Computed values

At the optB86b-vdW on r2SCAN geometries level, Ge on V's site in VN (P-6m2) (remark: not checked against measurements) shows a heat of solution of germanium (references: bulk Ge and bulk V) of 5.54 eV. At the optB86b-vdW on r2SCAN geometries level, an interstitial Rh atom in titanium aluminum carbide (Ti$_2$AlC) (P6$_3$/mmc) (remark: not checked against measurements) shows a Rh defect formation energy (reference: elemental bulk Rh) of -0.16 eV. At the RPBE on r2SCAN geometries level, a Rh dopant on a Pt site in intermetallic PtAl$_2$ (Fm$\bar{3}$m) (chemical potentials bounded by the elemental phases or spontaneous vacancy formation, competing compounds not considered) (remark: not checked against measurements) shows a heat of solution of bulk rhodium at the Pt-rich limit of 0.69 eV and a heat of solution of bulk rhodium at the Al-rich limit of -1.94 eV. At the RPBE on r2SCAN geometries level, a Cd dopant on a N site in hafnium nitride (HfN) (Fm$\bar{3}$m) (remark: not checked against measurements) shows a Cd impurity formation energy, referenced to bulk Cd and N$_2$ of 9.59 eV. According to RPBE on r2SCAN geometries, Na on W's site in W2C (P-31m) (rich limits set by the pure elements or spontaneous vacancies, ignoring other compounds) (remark: not checked against measurements) has a heat of solution of bulk sodium at the W-rich limit of 1.89 eV and a heat of solution of bulk sodium at the C-rich limit of 1.84 eV. According to RPBE on r2SCAN geometries, a Zr dopant on a Mo site in molybdenum silicide (Mo$_3$Si) (Pm$\bar{3}$n) (remark: not checked against measurements) has a heat of solution of zirconium (references: bulk Zr and bulk Mo) of -0.04 eV. According to PBEsol on r2SCAN geometries, Sn on Si's site in TiSi (Pnma) (remark: not checked against measurements) has a heat of solution of tin (references: bulk Sn and bulk Si) of 2.00 eV. At the PBEsol on r2SCAN geometries level, a Cd dopant on a C site in molybdenum carbide (Mo$_2$C) (Pbcn) (remark: not checked against measurements) shows a solution energy of Cd relative to bulk Cd and diamond of 7.98 eV. At the r2SCAN+rVV10 on rescaled r2SCAN geometries level, the bound O–vacancy pair, with the vacancy on the N site, in niobium nitride (Nb$_2$N) (P$\bar{3}$1m) (the lowest of the inequivalent N sites, O coordinated by 6 Nb, vacancy formation included, O supplied by H$_2$O releasing H$_2$, removed N to the pure element) (remark: not checked against measurements) shows a solution energy E$_{sol}$ excluding zero-point energy of 1.75 eV and a solution energy including r2SCAN zero-point energy of 1.53 eV.